Calculated properties

| compound | space group | case | theory | remark | result |
|---|---|---|---|---|---|
| amorphous In-Ga-O with In:Ga = 2:1 | - | O atom (bonded to 4 In; 2.76 Å from the defect) at an O vacancy holding one H (charge +1; as H on metal; the missing O was bonded to 2 In and 1 Ga; nearest metals In at 1.9 Å, In at 2.1 Å, Ga at 2.6 Å, Ga at 3.1 Å and Ga at 3.3 Å) | r²SCAN | such values missed their lab check; a learned potential made the glass | C_Q(¹⁷O) -1.83 MHz; quadrupole asymmetry parameter η 0.68 |
| epsilon-Cu<sub>3</sub>Sn | #59 | r2SCAN-relaxed structure, a < c < b | r2SCAN + Boltzmann transport with a constant mean free path | this method missed its lab check | Hall carrier density at 295 K from the absolute value of the average Hall coefficient 4.89 ×10²² cm⁻³; carrier Hall mobility normalised to a mean free path of 1 nm at 295 K 1.31 cm²/(V s) |
| tantalum | #229 | Cl substituting for Ta in an off-center position | r²SCAN | - | relaxation volume in a 216-site supercell 2.3 Å3; nearest defect atom–Ta distance 2.51 Å; off-centre displacement of the Cl defect atom from its site 0.90 Å; Bader charge on the Cl point-defect atom -0.99 e |
| free-standing h-BN monolayer with one B vacancy and one In adatom, at 2% biaxial tensile strain | - | - | HSE06+rVV10 on r2SCAN+rVV10 geometries | not checked against measurements | barrier to cross the sheet from its landing position 0.63 eV |
| the gas-phase abstraction ScCl3 + H → ScCl2 + HCl | - | - | CCSD(T)//ωB97X-D3(BJ) | the same calculation in ωB97M-V missed its lab check on activation energies; the saddle lies below the separated products; its basis overbinds saddles with such heavy atoms, so the barrier is probably too low | ΔH‡ (298 K, doublet path, vs. separated reactants) 20.0 kJ/mol |
| gaseous WCl5(OEt) | - | name: pentachloro(ethoxo)tungsten | PBE0-D3(BJ)//ωB97X-D3(BJ) | not checked against measurements | ionisation energy (vertical) 10.31 eV; vertical electron affinity 3.38 eV; AEA 3.61 eV; anion VDE 3.77 eV |
| MoO2Cl2 adsorbed on Si0.5Ge0.5(100)-(2×1), with one Cl on each dimer atom | - | coverage 0.82 per nm², intact | r2SCAN+rVV10 | not checked against measurements; one random arrangement of the alloy; at best metastable, as a reacted form is lower in r2SCAN+rVV10 | ΔE<sub>ads</sub> (negative means binding) -0.39 eV |
| titanium trialuminide | #139 | Hf diffusion via vacancies, substitutional on the Al site, paired with V_Al | RPBE on r2SCAN geometries | the same calculation in r2SCAN missed its lab check; an upper bound | diffusion activation energy at constant vacancy concentration 0.97 eV |
| reaction Mo((CH3)3CN)2(N(CH3)2)2* → Mo((CH3)3CN)2(N(CH3)2)* + N(CH3)2* on Mo(111) | - | - | harmonic transition-state theory on RPBE//rev-vdW-DF2 | - | 200 °C forward rate constant, log10(k/s⁻¹) 12.3; 300 °C forward rate constant, log10(k/s⁻¹) 12.4; 400 °C forward rate constant, log10(k/s⁻¹) 12.5; lg(k<sub>rev</sub>/s⁻¹) at 300 °C, site-normalised, unit coverages -11.8; log10 of the reactive sticking coefficient at 300 °C -8.6 |
| neutral C atom interacting with a neutral Au atom in vacuum | - | lowest state found, impact parameter b = 0, vs. E<sub>cm</sub> | scalar-relativistic MP2 | not checked against measurements | apsis of the collision at 1 eV 1.422 Å; apsis of the collision at 3 eV 1.364 Å; apsis of the collision at 10 eV 1.241 Å; apsis of the collision at 30 eV 1.073 Å; apsis of the collision at 100 eV 0.856 Å; apsis of the collision at 300 eV 0.659 Å |
| gas-phase reaction AlH2(OtBu) → AlH(OtBu) + H | - | - | a collision-limit estimate on ωB97M(2)//PBE0-D3(BJ) | not checked against measurements | log10 of the upper limit to the high-pressure-limit rate constant (s⁻¹) at 200 °C -22.3; log10 of the upper limit to the high-pressure-limit rate constant (s⁻¹) at 300 °C -15.5; log10 of the upper limit to the high-pressure-limit rate constant (s⁻¹) at 400 °C -10.7 |
| (0001) face of graphite | - | one impact of a neutral 36 eV Ar atom, incidence ⊥ surface, two top-layer C atoms 0.70 and 0.72 Å off the incident axis, slab T = 0 K, depth from the top host atom (+ below, − above) | r2SCAN molecular dynamics | one trajectory, not a mean | total kinetic energy of the slab atoms after 225.5 fs 10.10 eV |
| 4H-silicon carbide | #186 | Ni in an interstitial position (Ni<sub>i</sub>), 4H polytype, charge +1, spin 1/2, about Cs symmetry, nucleus: Si with 4 C at 1.85 to 1.89 Å, 3.79 Å from the atom with the most spin, mean of 2 alike | PBEsol on HSE06 geometries | the isotropic part lacks core polarization | isotropic HFCC of ²⁹Si -3.44 MHz; ²⁹Si anisotropic HFCC A<sub>aniso</sub> (A∥ = A<sub>iso</sub> + 2A_aniso) -2.59 MHz |
| cadmium telluride | #216 | Cd-site Co at the (111) ISF, in the q = 0 charge state | r²SCAN | not checked against measurements | ΔE<sub>seg</sub> (site adjacent to the fault plane, nearest position, negative = segregation favored) 0.023 eV; ΔE<sub>seg</sub> (most favorable site near the fault, negative = segregation favored) 0.004 eV; change in fault energy per 1% of sites, estimated for a dilute random solid solution 0.3 mJ/m² |
| β-Si<sub>3</sub>N<sub>4</sub>(0001) surface with 6.0 NH<sub>2</sub> and 6.0 NH groups per nm² | - | C atom (bonded to H, O and 2 C) of intact adsorbed AlMe2(OiPr), at a coverage of 0.67/nm² | PBEsol ΔSCF on r2SCAN+rVV10 geometries | not checked against measurements | shift in carbon 1s binding energy from that of carbon bonded to H, O and 2 C in an isolated AlMe2(OiPr) molecule -1.79 eV |
| ruthenium interstitial in hydrogenated SiCN glass, 21 at.% hydrogen | - | total cell charge 0, mean over cells of the lowest-energy site | PBEsol on r2SCAN geometries | not checked against measurements; the glass is a bond-switching model; the guest binds to a flaw of the glass in some cells; the glass settled further in some cells; this method may prefer other sites | formation energy in the Ru-rich limit (bulk Ru reference) 0.39 eV; solution energy with a gas-phase Ru atom as reference -7.37 eV |